First-principles data

Crystal	Symmetry	System	expt.	Functional	Remark	Result
ZnMg3STeSe2	No. 38	-	-	r2SCAN meta-GGA	-	shear modulus (Hill average) 19.10 GPa; Young's modulus (Hill average) 50.77 GPa; Poisson's ratio (Hill average) 0.329; longitudinal speed of sound in a polycrystal 4.549 km/s; transverse speed of sound in a polycrystal 2.296 km/s
C8H6Br4	P-1	-	-	DFT-LDA	-	calculated band gap 2.90 eV
8H-SiC	-	-	SiC (phase not stated): hole mass = 1 m_e	DFT-LDA	-	hole mass (harmonic mean over directions) 0.655 m_e
In8N3As4P	No. 156	-	-	PET-OMAD-S (machine-learned potential)	-	formation energy 0.07 eV/atom
AlSc2N3	No. 36	-	-	DFT (PBEsol)	doubtful	mean electronic relative permittivity 6.852; long-wavelength refractive index (mean over directions) 2.618
Al15AgNi2Ti3	No. 8	-	-	DFT (PBEsol)	-	density of states within about 0.4 eV of the Fermi level 0.515 states/eV per atom
BaFeRhO6	P312	-	-	r2SCAN meta-GGA	doubtful; without LO-TO splitting	highest zone-center phonon 670 cm-1
Sc3AuGa3Ge2	P-62m	-	-	r²SCAN+rVV10	-	formation energy -0.67 eV/atom
Ta3Mo4	I4mm	-	-	DFT (PBEsol)	-	formation energy -0.14 eV/atom
ScRhAuSn	I-4m2	-	-	LAK	-	density of states within about 0.2 eV of the Fermi level 0.536 states/eV per atom; mean Fermi velocity 3.939 10⁵ m/s
SrPdBr6	R-3m	-	-	PET-MAD-S 1.6 (machine-learned potential)	-	volume 33.1 Å³/atom
K2TeI6	No. 87	at the lattice parameters of K2TeAt6	-	r2SCAN meta-GGA	-	electron effective mass 0.66 m_e
W3TaSe7Te	No. 156	-	-	r²SCAN+D3(BJ)	-	formation energy -0.59 eV/atom
Bi2NiRuTi2	No. 122	-	-	r2SCAN meta-GGA	-	volume 19.3 Å³/atom
Pd5Co	No. 155	at 6 GPa	-	DFT (PBEsol)	-	density of states within about 0.2 eV of the Fermi level 1.316 states/eV per atom; spin polarisation near the Fermi level -64.31 %; largest spin moment on one atom 2.136 μB; magnetocrystalline anisotropy (positive for an easy axis) -0.078 meV/atom; magnetocrystalline anisotropy per volume (positive for an easy axis) -0.916 MJ/m³; orbital moment of the most magnetic element 0.115 μB
NiIrFeV	No. 47	-0.5% (001) biaxial strain	-	DFT-LDA	doubtful	magnetic moment 0.37 μB/atom